DFT results

[HSE06] Bi3SbTe6 [Pm], nanosheet, 2-layer: ionization energy = 5.1 eV
[revPBE] Mn3S2Se (010) surface [Immm], slab thickness = 9.8 Å: magnetic moment per atom = 1.9 Bohr magnetons per atom